Simulation summary

- added Y atom in organosilicate glass (SiCOH), methyl-to-silicon ratio 2:3, charge +1, mean over cells: HSE06 on r2SCAN geometries (remark: not checked against measurements; the glass is a bond-switching model; charge or spin leaves the guest in some cells; a lower path may be missing; an electronic state is unsure; a saddle is unconfirmed) migration barrier over 10 Å from the lowest-energy site 4.64 eV
- SiH2F2 adsorbed on Ru/Si-terminated CsCl-type RuSi(110): rev-vdW-DF2 (remark: some starts fell apart, so it may be short-lived) change in zero-point energy upon adsorption -0.04 eV, adsorbate net charge from Bader charge analysis 0.01 e, adsorption-induced work function change at a coverage of one adsorbate per 0.97 nm² 0.30 eV, highest harmonic vibrational frequency of the adsorbate 1764 1/cm
- second intermediate in the aqueous cleavage of the Ga-O bond of Ga(OH)2(H2O)-OGa(OH)2(H2O) (a cluster model of Ga2O3) by oxalic acid, 3 further explicit waters, etchant at 1 mol/L, a path on which the metal first binds the new group; at this point: with the bond whole and a new group other than water on the metal: ωB97M-V/SMD//B3LYP-D4 Ga(central)–O(leaving) Wiberg index 0.44, IAO charge on the central Ga atom 1.31 e, net atomic charge of the leaving O from IAO population analysis -0.82 e
- β-Si3N4(0001) functionalized with NH2 at 6.0/nm² and NH at 6.0/nm², cell's unreacted N-H bonds (16, held in place) around the step N-H* + Hf(NEtMe)4 → N-Hf(NEtMe)3* + HNEtMe, 1.5 nm² cell: PBEsol Born charges (remark: not checked against measurements; the product may have lower forms; rough, from few k-points) total infrared stretching intensity after the reaction step, polarised perpendicular to the surface 157 km/mol
- HfF4(100) with one added HfF4 unit, reaction Hf(acac)* + F* + Hacac(g) → Hf(acac)2* + HF(g) at the added Hf atom (originally bonded to 6 F), 1.52 nm² cell: rev-vdW-DF2//r2SCAN+rVV10 (remark: not checked against measurements) reaction energy ΔE for taking up the ligand -0.39 eV
- amorphous WO3 with 4.1 OH per nm² (a model of tungsten's native oxide), reaction [C4H12NSi]H* + MoO2Cl2 → [C4H12NSi]MoO2Cl* + HCl at a full inhibitor layer of bis(dimethylamino)dimethylsilane (bound by SiMe2(NMe2)2 + 2 H* → SiC4H13N* + C2H7N; 2.0 per nm²), 1.46 nm² cell, gas at 10 Pa: transition-state theory on ωB97M-V//r2SCAN+rVV10 (remark: not checked against measurements; from a constrained structure, not a true saddle; one patch of a glass that a learned potential made; other bonds change too; the reference layer relaxed to a lower form; with estimated vibrations) Arrhenius activation energy for reaction from the adsorbed state (400 °C) 1.11 eV, log10 of the surface reaction rate constant relative to the adsorbed state, k in s⁻¹, T = 400 °C 4.9, log10 of the reactive sticking coefficient at 400 °C -6.2
- Rb + Te system (two neutral atoms in free space), lowest electronic state found, head-on collision, by centre-of-mass energy: scalar-relativistic ωB97M-V (remark: not checked against measurements) classical turning point at 1 eV 2.288 angstrom, classical turning point at 3 eV 2.146 angstrom, classical turning point at 10 eV 1.880 angstrom, classical turning point at 30 eV 1.573 angstrom, classical turning point at 100 eV 1.240 angstrom, classical turning point at 300 eV 0.951 angstrom
- one Ar atom on free-standing graphene with a divacancy whose 4 rim atoms are replaced by N: RPBE-D3(0) on r2SCAN+rVV10 geometries (remark: r2SCAN+rVV10 missed its lab check on the few such cases measured) energy of the physisorbed state relative to the separated adsorbate and surface -0.098 eV
- (101) face of alpha-cristobalite SiO2 carrying 4.9 hydroxyls per square nanometre as single silanols, Mo atom (in Cl3HMo; bonded to H and 3 Cl, and to O of the surface) of the adsorbed product of the step O-MoCl4* + AlHMe2 → O-MoHCl3* + AlMe2Cl (earlier: MoCl5 binds at O-H and loses Cl as HCl), coverage 0.61 per nm²: r2SCAN on r2SCAN+rVV10 geometries (remark: the product may have lower forms) Q_Bader of Mo (ground state) 2.03 e, site-resolved Mo spin moment in the electronic ground state 0.82 μ_B
- amorphous mixed oxide of indium, gallium and zinc in the atomic proportions 1:1:2, O atom (bonded to 1 Ga and 2 Zn at 1.81 to 1.93 Å), defect-free, quenched sample 5: DFT (r2SCAN) (remark: such values missed their lab check; a learned potential made the glass) ¹⁷O quadrupole coupling constant (C_Q) 3.63 MHz, asymmetry parameter η of the electric field gradient tensor 0.82
- gaseous NiH, name: nickel monohydride: ωB97M-V//ωB97X-D3(BJ) Ni 3d weight in the hole orbital created by vertical ionization 52 %, Ni 4s weight in the hole orbital created by vertical ionization 42 %, H 1s weight in the hole orbital created by vertical ionization 6 %, RMS radius of the vertically ionized orbital 1.3 angstrom
- (111) face of bare copper, ordered monolayer of the alkyne C10H18 (R-C≡CH → RCC* + ½ H2, R = octyl), 4.55 molecules per nm², 1 per cell: r2SCAN+rVV10 on rev-vdW-DF2 geometries (remark: not checked against measurements) grafting energy per molecule from the vapour onto the ungrafted surface (favourable when negative) -1.52 eV, bare-surface work function Φ_0 4.94 eV